DFT results

Compound & Symmetry & System & Functional & Remark & IP [eV] \\
\hline
Ge3Si (010) & P2_1/m & 11.8 Å film, hydrogen-capped & DFT (LDA) & - & 4.5 \\
Bi2CaF8 & - & (100) surface slab, about 8 Å thick (on the ordered crystal's own axes), with Cl for the outermost F & DFT (LDA) & - & 5.6 \\
Ga3NPAs (100) & Imm2 & 7.4 Å film & DFT (r2SCAN) & - & 5.0 \\
BaAuSbSe3 & P21/m & (010) surface, 6.1 Å film & DFT (r2SCAN) & - & 4.8 \\
MoBaF6 (11-20) & R-3m & 7.5 Å film & hybrid DFT (HSE06) & - & 6.8 \\
TaKN2 (110) & I-42d & 6.1 Å film & DFT-PBEsol & - & 3.5 \\
Mg2C3 (010) & C2/m & 7.0 Å film & DFT (LDA) & - & 4.4 \\
TlHfS2F & P21/m & (010) surface, 5.5 Å film & DFT-PBEsol & - & 5.4 \\
V2Se3 (001) & P-1 & 7.8 Å film & hybrid DFT (HSE06) & not the ground state; doubtful: this k-mesh is coarse for a metal & 5.7 \\
CuThAsO (100) & P4/nmm & 3.9 Å film & N12-SX & doubtful: this k-mesh is coarse for a metal & 3.7 \\
BeNaP (11-20) & P-6m2 & 3.7 Å film & HSE12s & - & 3.6 \\
Ca3SnSe4 & - & (110) film, about 12 Å thick ({100} on the underlying cubic axes), with Zn for the outermost Ca & hybrid DFT (HSE06) & doubtful: the k-points may have missed a band edge, or a crossing of bands & 5.5 \\
Cs2SbOF5 (100) & I4mm & 6.3 Å film & r2SCAN+D3(BJ) & - & 6.3 \\
SnCdO2 (110) & P2_1/m & 8.3 Å film & BEEF-vdW & - & 5.0 \\
IrPTe & P213 & (001) surface, 6.0 Å film & HISS & - & 5.5 \\
Lu2Te3 (001) & Fddd & 18.9 Å film & HISS+SOC & - & 5.2 \\
Pt3HfSe8 & C2/m & 2D sheet, 1 layer & DFT (LDA) & - & 5.4 \\
AlGa5N3Sb3 (010) & Cm & 11.1 Å film & r2SCAN+D3(BJ)+SOC & - & 4.9 \\
SnBi2FeO6 (010) & P2_1/c & 9.0 Å film & hybrid DFT (HSE06) & - & 5.8 \\
MgCdSSe & P3m1 & (11-20) surface, 4.2 Å film & hybrid DFT (HSE06) & - & 6.9 \\
SnPb4Se2Te3 (010) & Imm2 & 9.5 Å film & hybrid DFT (HSE06) & - & 4.7 \\
Cd3SnSe4 & I-42m & (100) surface, 15.6 Å film & N12 & - & 4.8 \\
Sr2CuGe2O7 & P-421m & (100) surface, 12.4 Å film & DFT-PBEsol & - & 4.7 \\
hexagonal YH3O3 & P63/m & (0001) surface, 8.7 Å film & WC & - & 5.4 \\
PtHf2Se4Te2 & Cm & 2D sheet, 1 layer & SCAN & doubtful & 4.9 \\
SnSrS2 (100) & Pmn2_1 & 4.1 Å film & WC & - & 4.5 \\
Ge2Si3 (100) & C2/c & 8.7 Å film, hydrogen-capped & TM & - & 5.0 \\
BiRuPb2O6 (001) & P2_1/c & 4.2 Å film & r2SCAN+rVV10 & not the ground state & 4.5 \\
PdRb2Br4Cl2 (101) & I4/mmm & 17.6 Å film & DFT (LDA) & - & 6.3 \\
SrBaSbI (11-20) & R3m & 4.9 Å film & DFT (r2SCAN) & - & 3.7 \\
K2CdSnS4 & I-42m & (100) surface, 15.4 Å film & SCAN & - & 6.3 \\
GaIn2P2As (010) & Cm & 8.2 Å film & DFT (LDA) & - & 5.2 \\